DFT results

Compound & Case & Method & Remark & ⟨τ$_{ph}$-def⁻¹⟩ at 0.5 THz (IFC perturbation only) [ns⁻¹] & ⟨τ$_{ph}$-def⁻¹⟩ at 1 THz (IFC perturbation only) [ns⁻¹] & ⟨τ$_{ph}$-def⁻¹⟩ at 1.5 THz (IFC perturbation only) [ns⁻¹] & ⟨τ$_{ph}$-def⁻¹⟩ at 2 THz (IFC perturbation only) [ns⁻¹] \\
\hline
sphalerite zinc telluride & substitutional Mg impurity at the Zn site, defect conc. 1E20/cm³, charge 0 & PBEsol (partly with r2SCAN force constants) + T-matrix and Boltzmann transport & the same calculation in r2SCAN missed its lab check; the change in the bonds probably reaches beyond the atoms calculated & 0.041 & 2.1 & 28 & 11 \\